First-principles data

Within PET-OMat-S+D3(BJ) (machine-learned potential), Zn3SeTe2 (Cm) is found to have a heat of formation of -0.46 eV atom⁻¹. Within r2SCAN+rVV10, ZrPtS2Se2 (Pm) (remark: doubtful: it includes the strain energy of another functional's geometry) is found to have a heat of formation of -1.01 eV atom⁻¹. Within PBE+D3(BJ), Al2GaSe2S (Cm) is found to have a heat of formation of -0.69 eV atom⁻¹. Ba5Al9 (R-3m) was studied in PET-MAD-S 1.6 (machine-learned potential), where its heat of formation equals -0.29 eV atom⁻¹. Within PBE, w-AlN is found to have a heat of formation of -1.37 eV atom⁻¹. Experimentally, it has a formation enthalpy of -318 kJ/mol (hexagonal, 298 K). Within PBEsol, C40 NbSi2 is found to have a heat of formation of -0.66 eV atom⁻¹. As measured, it has a formation enthalpy of -138.1 kJ/mol (hexagonal, 298 K). NaBiTi2O6 (R3) was studied in MACE-MPA-0 (machine-learned potential), where its heat of formation equals -2.58 eV atom⁻¹. SnGeSi (Cm) was studied in r2SCAN, where its heat of formation equals 0.09 eV atom⁻¹.